First-principles data

the Ta2MnFe (110) surface (P4/mmm) (film thickness 6.4 Å) was studied in r²SCAN, where its DOS within ~0.2 eV of E_F equals 0.841 states/eV per atom, its spin polarization near the Fermi level equals -6.51 % and its max. atomic spin moment m_s equals 3.001 Bohr magnetons.
Within PBEsol, the SrPdAl3 (100) surface (I4mm) (film thickness 6.5 Å) (remark: doubtful) is found to have a DOS within ~0.2 eV of E_F of 0.502 states/eV per atom.
Within r2SCAN+SOC, the Pt8Pd (110) surface (I4/mmm) (film thickness 17.6 Å) is found to have a DOS within ~0.2 eV of E_F of 1.589 states/eV per atom.
Within LDA, the FePd3 (11-20) surface (R-3m) (film thickness 4.1 Å) is found to have a DOS within ~0.2 eV of E_F of 0.996 states/eV per atom, a spin polarization near the Fermi level of -37.39 % and a max. atomic spin moment m_s of 3.231 Bohr magnetons.
Within HSE06, the Y3Sc2 (11-20) surface (R-3m) (film thickness 6.8 Å) is found to have a DOS within ~0.2 eV of E_F of 1.470 states/eV per atom.
the LaPtGe3 (100) surface (I4mm) (film thickness 9.0 Å) was studied in r2SCAN+SOC (remark: doubtful), where its DOS within ~0.2 eV of E_F equals 0.289 states/eV per atom.
A (110)-cut slab of NbAu2Ag (thickness ≈ 8 Å) was studied in PBEsol, where its DOS within ~0.2 eV of E_F equals 0.847 states/eV per atom.
ordered Ta0.25Nb0.75Ru (P4/mmm) was studied in r2SCAN+SOC, where its DOS within ~0.2 eV of E_F equals 0.861 states/eV per atom.
Within OFR2, Fe5CoPt4 (Pmmm) is found to have a DOS within ~0.2 eV of E_F of 0.767 states/eV per atom, a spin polarization near the Fermi level of -50.63 % and a max. atomic spin moment m_s of 2.941 Bohr magnetons.
SrCa2Pd2 (P4/mbm) was studied in HSE06 (remark: doubtful), where its DOS within ~0.2 eV of E_F equals 0.245 states/eV per atom.
Within r²SCAN, the (100) surface of LuCo2Ge2 (I4/mmm) (7.7 Å film) is found to have a DOS within ~0.2 eV of E_F of 0.730 states/eV per atom.
ZnInGeAs3 (Cm) was studied in r2SCAN+D3(BJ)-ATM, where its DOS within ~0.2 eV of E_F equals 0.012 states/eV per atom.